## α-cristobalite SiO2(101) with 4.9 single silanols per nm², reaction Ge-O-H* + SiCl4 → Ge-O-SiCl3* + HCl (next cycle's ligand exchange; following O-H* + GeCl4 → O-GeCl3* + HCl and then O-GeCl3* + H2O → O-GeCl2(OH)* + HCl and then O-GeCl2(OH)* + H2O → O-GeCl(OH)2* + HCl and then O-GeCl(OH)2* + H2O → O-Ge(OH)3* + HCl; the grafted Ge is bonded to one O of the surface), 1.63 nm² cell
RPBE//r2SCAN+rVV10 results
remark: not checked against measurements
initial-state adsorption energy ΔE_ads (negative if energetically favourable): 0.25 eV
final-state energy with the by-product desorbed, referenced to the isolated reactants: 0.10 eV
overall reaction energy at the most favourable site found (isolated reactants → isolated products): 0.11 eV
energy change on going from infinitely separated reactants to surface-bound products, before any desorb: 0.11 eV
E_des of the gas-phase product: 0.00 eV